Computed values

Compound	Symmetry	System	Method	Remark	Result
TiN	Fm-3m	ordered alloy with Cu on 1 of 8 Ti sites, neutral Ti7CuN8 cell of symmetry R3m, in tension along [100], other stresses relaxed	r²SCAN	the cell distorts with no load, and only one orientation of that was followed	true tensile stress σ at ε = 9.4% 18.8 GPa; true tensile stress σ at ε = 10% 17.6 GPa
free-standing HfO2 slab (parent phase: polar orthorhombic Pca21, orientation: (111), cation layers: 6)	-	polar axis along c, 1×2 supercell (90 Å²) with 2 OH⁻ adsorbed on the positive surface and 2 H⁺ on the negative surface, 2 Al substituting for Hf and 1 oxygen vacancy, dopants in the outermost cation layer of the positive polar surface	r2SCAN on r2SCAN+rVV10 geometries	not checked against measurements; includes a lasting rearrangement of the host; sensitive to the arrangement of H	change in vacuum-level discontinuity on dopant incorporation (surface with positive polarization charge minus surface with negative polarization charge) 0.21 eV
ZrC	Fm-3m	pure shear stress on the (111) plane in the [11-2] direction	r²SCAN	past the first instability in r2SCAN	smallest zirconium–carbon separation at maximum stress between atoms that were neighbours at zero strain 2.07 Å; maximum Zr–C bond length at peak stress (bonds as defined in the unstrained crystal) 2.77 Å
diamond cubic Si	Fd-3m	Ge_Si–Si_i pair, spin magnetic moments of 1 and 0 μB in charge states +1 and 0, respectively, metastable in charge state 0	HSE06	one charge is never the lowest (negative U); it has rearranged away from the named sites; the carrier changes its orbital on the way; one vibration describes it poorly; such barriers missed their lab check, and real ones can be far lower	Marcus barrier for conduction-band electron capture by the +1 charge state 0.01 eV; activation barrier for capture of a hole at charge 0, Marcus model 0.20 eV
amorphous Ga-Zn oxide (Ga:Zn = 5:1)	-	O atom (bonded to 2 Ga and 1 Zn at 1.84 to 1.97 Å), defect-free, quenched sample 4	r2SCAN with semicore states	such values missed their lab check; a learned potential made the glass	¹⁷O quadrupole coupling C_Q (eQV_zz/h) 5.62 MHz
Ta-O bond cleavage in TaO(OH)2-OTaO(OH)2 by (COOH)2(aq), with TaO(OH)2-OTaO(OH)2 as a model cluster for Ta2O5	-	3 extra explicit H2O, [etchant] = 1 M, incoming ligand coordinates to the metal first	LC-ωPBE-D3(BJ)/SMD//B3LYP-D4	this method missed its lab check; the change with temperature is unreliable; the metal has fewer neighbors than in many solids, so may react far more easily than its film; the metal may hold too few waters; ωB97M-V's barriers on metals are below measured ones; forms with a further bridge, which can be much lower, were left out	log10 of the pseudo-first-order Eyring rate constant per bond in s⁻¹ at 80 °C and 1 mol/L etchant 3.1
(0001) face of beta-Si3N4 carrying 6.0 NH2 sites and 6.0 NH sites per nm²	-	gain peak (mostly the scissor of NH2 bonded to Si) in the infrared difference spectrum (after less before, reacting groups only, field normal to the surface, 20 cm-1 line width) of the step N-HfCl(NH2)2* + NH3 → N-Hf(NH2)3* + HCl (earlier: HfCl4 binds at N-H and loses Cl as HCl, then NH3 replaces the grafted group's Cl with NH2, releasing HCl (twice)), A_cell = 1.5 nm²	r2SCAN+rVV10	such values missed their lab check in r2SCAN+rVV10; the product may have lower forms	harmonic frequency 1577 cm^-1
bare amorphous InGaZnO4	-	band of the symmetric C-H stretch of CH3 bonded to Al (the higher in wavenumber of 2 such; one mode per cell) at the reacting site before the step AlMe2* → AlMe* + Me* (earlier: AlMe3 monomer dissociates at its bond to Me), 1.2 nm² cell	r2SCAN+rVV10	such values missed their lab check in r2SCAN+rVV10; one small patch, and a learned potential made the glass	harmonic frequency 2989 cm^-1; anharmonic wavenumber estimated from a Morse potential 2860 cm^-1; vibrational wavenumber in the harmonic approximation with hydrogen exchanged for deuterium 2148 cm^-1
amorphous In-Ga-Zn oxide (In:Ga:Zn = 1:1:2)	-	O atom (bonded to 1 In, 1 Ga and 2 Zn; to 1 In, 1 Ga and 1 Zn without the defect; 2.63 Å from the defect) at interstitial H (charge -1; as H on metal; nearest metals Zn at 1.6 Å, Zn at 1.9 Å, Ga at 2.5 Å, Zn at 2.6 Å and Ga at 3.0 Å)	r²SCAN	not checked against measurements; a learned potential made the glass; usually not the lowest form at this charge; without the cell's charged background, about 0.2 eV higher per unit of positive charge; with the core hole its sign may differ	initial-state O 1s core-level shift (CLS) from the mean O binding energy in the defect-free film 0.04 eV; initial-state O 1s core-level binding energy shift relative to the same atom in the defect-free structure -0.04 eV
Si-Si bond cleavage in Si(SiH3)F2-SiH3 (a cluster model of silicon) by OH⁻ in aqueous solution	-	no extra explicit H2O, [etchant] = 1 M, associative mechanism	PBE0-D3(BJ)/SMD//B3LYP-D4	this method missed its lab check; the change with temperature is unreliable; with so few waters the barrier may be far off	log10 of the pseudo-first-order Eyring rate constant per bond in s⁻¹ at 80 °C and 1 mol/L etchant 7.7
interstitial O near the interface of amorphous ZrO2 on amorphous SiO2	-	0.8 Å into the amorphous ZrO2 from interface 1, bonded to 2 O at charge +2, bonded to 3 Zr at charge -2, Fermi level at the VBM of amorphous ZrO2, against O2 molecules	r²SCAN	one site in one model; the defect moves or rebonds away from this site; not converged with the cell's size; its depth differs with its charge; not checked against measurements	formation energy, charge state -2 2.73 eV
zinc-blende Al0.75Sc0.25N co-doped with 2.08% Ca on the cation sublattice and 2.08% O on the anion sublattice	-	fully relaxed, single Al35Sc12CaN47O SQS	r2SCAN+rVV10	not checked against measurements	unit-cell edge length a 4.505 Å